According to LDA, NSSc2 (space group P4/mmm) (remark: doubtful: the cell and its end members may not have kept one structure) has an enthalpy of mixing ΔH_mix from the Fm-3m end members ScS and ScN of 304.8 meV per atom.